{"compound": "OH-terminated α-cristobalite SiO₂(101) with 4.9 single Si-OH groups per nm²", "system": "band of the Si-O stretch of O bonded to Hf and Si (mixed with the Hf-O stretch of O bonded to Hf and Si; one mode per cell) at the reacting site after the step O-HfCl3* + H2O → O-HfCl2(OH)* + HCl (earlier: HfCl4 binds at O-H and loses Cl as HCl), cell covering 1.6 square nanometres", "method": "GGA-PBEsol", "remark": "not checked against measurements; the product may have lower forms", "infrared intensity (per cell, field normal to the surface) [km/mol]": 7.5}
{"compound": "H–Si(100)(2×1) with one Si–H bond per dimer atom", "system": "band of the Si-H stretch of SiH bonded to three Si (2 modes per cell) at the reacting site after the step Si-H* + Hf(NEtMe)4 → Si-Hf(NEtMe)3* + HNEtMe, cell covering 1.2 square nanometres", "method": "GGA-PBEsol", "remark": "not checked against measurements; the product may have lower forms; rough, from few k-points", "infrared intensity (per cell, summed over both in-plane directions) [km/mol]": 64}